Calculated properties

| Compound | Space group | System | Functional | Remark | Result |
|---|---|---|---|---|---|
| Ru(0001), with a quarter layer of O in hcp hollows (2×2) | - | Cl atom (in CH3ClSi; bonded to Si, and to Ru of the surface) of reacted SiMeCl3 (split into CH3ClSi (on O and Ru) and 2 × Cl (on Ru)), coverage 0.99 per nm² | r²SCAN ΔSCF on r²SCAN+rVV10 geometries | not checked against measurements; other products may be lower | core-level Cl 2p3/2 binding-energy shift (relative to Cl bonded to Si in gaseous SiMeCl3, after adding the adsorbate-free surface's work function) -2.32 eV; initial-state part of the Cl 2p3/2 shift (relative to Cl bonded to Si in gaseous SiMeCl3, after adding the adsorbate-free surface's work function) 0.56 eV; final-state (screening) part of the Cl 2p3/2 shift (relative to Cl bonded to Si in gaseous SiMeCl3, after adding the adsorbate-free surface's work function) -2.88 eV |
| Ge–O bond cleavage in Ge(OGeH3)2(OH)-OGeH3 (a cluster model of GeO2) by HCl in aqueous solution | - | 3 extra explicit H2O, [preassociated etchant] = 1 M, associative mechanism | r²SCAN-D4/SMD//B3LYP-D4 | this method missed its lab check | Gibbs free energy barrier at 25 °C (largest rise from the reactants or any preceding minimum) 31.7 kJ/mol; log10 of the pseudo-first-order Eyring rate constant per bond in s⁻¹ at 25 °C and 1 mol/L preassociated etchant 7.2 |
| wurtzite GaN | - | Fe(Ga)-O(N), charge +1, spin 5/2, about Cs symmetry, nucleus: O with 3 Ga at 2.02 to 2.04 Å and 1 Fe at 2.03 Å, part of the defect, 2.03 Å from the atom with the most spin | r²SCAN on HSE06 geometries | - | ¹⁷O NQCC 1.15 MHz; spin density integrated over the atom's Voronoi cell 0.117 electrons |
| the aqueous cleavage of the Ta-O bond of TaO(OH)2-OTaO(OH)2 (a cluster model of Ta2O5) by H3PO4 | - | 6 further explicit waters, etchant at 1 mol/L, a path on which the metal first binds the new group | LC-ωPBE-D3(BJ)/SMD//B3LYP-D4 | this method missed its lab check; in ωB97M-V/SMD it lies below a neighboring minimum, so is no barrier from that side; includes the metal's uptake of water; the metal may hold too few waters; forms with a further bridge, which can be much lower, were left out | Gibbs free energy of the second transition state (H transfer) relative to the separated reactants at 25 °C -124.3 kJ/mol; Gibbs free energy of TS3 (H transfer) relative to the separated reactants at 25 °C -96.3 kJ/mol |
| InGaZnO4 | P2/m, monoclinic | Hf(In)-O(i), ordered-cation cell, In site, coordination number 6 (O), d_avg = 2.19 Å, M = 1 μB (q = +2), M = 0 μB (q = +1) | DFT (r2SCAN) | one charge would lose its carrier to a band; from an extrapolated curve; such barriers missed their lab check, and real ones can be far lower | E_b (Marcus), electron capture, q = +2 0.29 eV; classical thermal barrier for hole capture from the 1D configuration-coordinate model, starting charge state +1 0.45 eV; Marcus activation energy for hole capture by the defect in charge state +1 0.47 eV |
| alpha-Al2O3 | - | La(Al)-Y(Al), charge -1, spin 1/2, about C1 symmetry, nucleus: O with 2 Al at 1.78 to 1.93 Å, 1 Y at 2.08 Å and 1 La at 2.34 Å, 2.08 Å from the atom with the most spin | DD-PBE0 on HSE06 geometries | - | Fermi contact hyperfine coupling a_iso of ¹⁷O -0.20 MHz; uniaxial hyperfine constant b of the oxygen-17 nucleus (A∥ = a + 2b) -3.57 MHz; ¹⁷O NQCC -4.43 MHz; spin density integrated over the atom's Voronoi cell 0.067 electrons |
| indium zinc oxide (amorphous, 5 In per 1 Zn) | - | Zn atom (bonded to 4 O; 3.72 Å from the defect) at an O vacancy holding one H (charge +1; as H on metal; the missing O was bonded to 3 In; nearest metals In at 1.9 Å, In at 2.0 Å, In at 2.1 Å, In at 3.6 Å and In at 3.7 Å) | DFT (r2SCAN) | such values missed their lab check; a learned potential made the glass | ⁶⁷Zn C_Q 18.4 MHz; asymmetry η_Q of the quadrupole coupling tensor 0.88 |
| gas-phase dissociative electron attachment e⁻ + VCpF → VCp + F⁻ | - | - | ωB97M-V//ωB97X-D3(BJ) | not checked against measurements | thermochemical onset at 0 K 3.36 eV |